First-principles data

the reaction Mo((CH3)3CN)2(N(CH3)2)(NH)* → Mo((CH3)3CN)2(NH)* + N(CH3)2* on Mo/N-terminated β-Mo2N(001) | rev-vdW-DF2 (remark: the program warned about an electronic state) | molybdenum-nitrogen distance in the activated complex (bond being broken): 3.50 Å | abs(ν_imag) at the TS, rigid slab: 134 1/cm | transition-state net Bader charge of the adsorbate: -1.73 e | ZPVE correction to the forward barrier height: -0.06 eV